Task: estimate the r²SCAN result for tetragonal Zn₂MgSeTe₂ (I4̄m2, No. 119).
Answer: highest Γ-point phonon frequency of the simulation cell 300.5 cm-1

Q: What does r²SCAN give for K2CaIBr3 (Cm)?
A: The highest Γ-point phonon frequency of the simulation cell is 200.0 cm-1 and the enthalpy of mixing ΔH_mix from the C2/m end members K₂CaBr₄ and K₂CaI₄ is -2.988 meV per atom.

Q: What does HSE give for Y4AlGa3O12 (P-1)?
A: The highest Γ-point phonon frequency of the simulation cell is 698.9 cm-1 and the enthalpy of mixing ΔH_mix from the Pnma end members YGaO₃ and YAlO₃ is 3.987 meV per atom.

Q: What does PET-MAD-S 1.6 (machine-learned potential) give for Na2ZrCl6 (I4/m)?
A: The highest Γ-point phonon frequency of the simulation cell is 332.3 cm-1.

Task: estimate the r2SCAN+D3(BJ) result for monoclinic Bi₃ScSe₂Te₄ (Pm, No. 6).
Answer: highest Γ-point phonon frequency of the simulation cell 221.8 cm-1

Task: estimate the optPBE-vdW result for tetragonal Au₂BeSiSe₄ (I4̄2m, No. 121).
Answer: highest Γ-point phonon frequency of the simulation cell 478.1 cm-1

Q: What does r²SCAN give for rhombohedral PbSnAlNaO₆ (R3, No. 146)?
A: The highest Γ-point phonon frequency of the simulation cell is 687.2 cm-1 and the enthalpy of mixing ΔH_mix from the R3 end members NaAlPb₂O₆ and NaAlSn₂O₆ is -7.295 meV per atom.

Q: What does r²SCAN give for tetragonal SnAu₂Sc₂Ge (P4̄m2, No. 115)?
A: The highest Γ-point phonon frequency of the simulation cell is 256.7 cm-1 and the enthalpy of mixing ΔH_mix from the F4̄3m end members ScAuSn and ScAuGe is 14.76 meV per atom.